First-principles data

molybdenum [Im-3m, cubic], (100) cleavage with Ti replacing Mo atoms at the fracture plane, 2.52 Ti atoms/nm² (1 per 4 primitive surface cells), charge-neutral supercell, cleaved between atomic layers 1.58 Å apart / r2SCAN meta-GGA (remark: r2SCAN probably overstates the clean faces' magnetism) / normal traction Tn at rigid opening δ = 0.25 Å 31.2 GPa / normal traction Tn at rigid opening δ = 0.45 Å 41.1 GPa / normal traction Tn at rigid opening δ = 0.6 Å 42.9 GPa / normal traction Tn at rigid opening δ = 0.65 Å 42.8 GPa / normal traction Tn at rigid opening δ = 0.9 Å 39.3 GPa / normal traction Tn at rigid opening δ = 1.4 Å 27.6 GPa